Simulation summary

crystal  case  method  remark  quadrupole coupling C_Q of ⁶⁷Zn [MHz]
InGaZnO4 (amorphous)  Zn atom (bonded to 4 O at 1.93 to 2.09 Å), melt-quench model no. 7, without defects  HSE06 on r2SCAN geometries  such values missed their lab check; a learned potential made the glass  17.8